DFT results

A neutral silicon vacancy (V<sub>Si</sub>) in monoclinic Ge1 N2 O1 Si1 in Cm, No. 8 (under -2.25% of biaxial strain in the (100) plane (on the ordered crystal's own axes), 30-atom cell) was studied in PBEsol (remark: doubtful), where its maximum site-projected spin moment equals 0.701 μ_B.